Calculated properties

We ran DFT-r2SCAN on Fe6CoNi2Pd3 (C2/m) and found that its Poisson's ratio (Hill average) is 0.336, its longitudinal speed of sound in a polycrystal is 5.404 km/s, its transverse speed of sound in a polycrystal is 2.686 km/s and its elastic Debye temperature is 385.8 K.